A neutral missing iron atom (v_Fe) in Fe3PtNi4 (R-3m) (32-atom cell, chemical potentials of the pure elements) was studied in r²SCAN, where its formation enthalpy equals 1.3 eV.